First-principles data

PET-OMat-S (machine-learned potential) predicts that SbCoF6 (space group R-3) has a C$_{44}$ of 25.52 GPa, a VRH Poisson's ratio of 0.049, a longitudinal acoustic velocity (polycrystalline average) of 3.261 km s⁻¹, a polycrystalline shear wave velocity of 2.247 km s⁻¹ and a Debye characteristic temperature from elastic data of 289.3 K.
PET-OMat-S (machine-learned potential) predicts that Hf2LiIn (space group P4/mmm) has a C$_{44}$ of 61.11 GPa, a VRH Poisson's ratio of 0.314, a longitudinal acoustic velocity (polycrystalline average) of 3.539 km s⁻¹, a polycrystalline shear wave velocity of 1.843 km s⁻¹ and a Debye characteristic temperature from elastic data of 226.2 K.